Calculated properties

SnPtO$_4$ (space group I4$_1$md), (110) face, 4.6 Å film by r²SCAN+rVV10 → EA 6.1 eV
KInSbH (space group R3m), (11$\bar{2}$0) face, 13.6 Å film by HSE06 hybrid DFT → EA 2.6 eV
Al$_2$S$_2$Se (space group C2/m), free-standing 2D crystal, 4 layers by DFT-LDA → EA 4.0 eV
SnZrBr$_6$ (space group R$\bar{3}$), (11$\bar{2}$0) face, 10.2 Å film by DFT (PBEsol) → EA 4.6 eV
Ca$_2$MnBr$_6$ (space group C2/m), free-standing 2D crystal, 1 layer by optPBE-vdW → EA 4.6 eV
CrMnSb2O8 (space group Cmmm), (010) surface, 9.9 Å film by r²SCAN+rVV10 (remark: not the ground state) → EA 6.1 eV
Mg$_2$Cd$_3$Se$_2$Te$_3$ (space group Imm2), (100) face, 4.5 Å film by r²SCAN+rVV10 → EA 3.5 eV
LaFeF6 (space group Fm-3m), (001) surface, 4.3 Å film by r2SCAN meta-GGA → EA 4.9 eV
YbBr$_2$ (space group Pnnm), (010) face, 16.9 Å film by DFT (PBEsol) (remark: 4f levels left out) → EA 3.0 eV
CaSn$_2$Te$_3$ (space group P$\bar{3}$m1), (11$\bar{2}$0) face, 4.5 Å film by HISS → EA 3.0 eV
Sb2S3 (space group P-1), sheet, 2 layers by DFT-LDA → EA 3.7 eV
ordered Cd$_{0.25}$Zn$_{0.75}$S (space group Pmn2$_1$), (010) face, 13.4 Å film by DFT (PBEsol) → EA 4.2 eV
CsAg3Se2 (space group C2/m), (100) surface, 7.6 Å film by HSE06 hybrid DFT → EA 2.8 eV
GeSbSe (space group C2/m), free-standing 2D crystal, 1 layer by r²SCAN+rVV10 → EA 4.2 eV
ordered HgS$_{0.5}$Te$_{0.5}$ (space group I$\bar{4}$2d), (110) face, 6.6 Å film by HSE06 hybrid DFT → EA 4.1 eV
MoTlOCl$_4$ (space group C2), free-standing 2D crystal, 1 layer by rVV10 → EA 5.7 eV